First-principles data

| crystal | symmetry | method | result |
|---|---|---|---|
| BaSrAl6 | Pmma | r2SCAN | calculated electronic band gap 0.0 eV |
| antiperovskite SnYb3O | - | the free ion's multiplets | effective paramagnetic moment μ_eff of the isolated f-electron ion at 300 K 0.00 μB |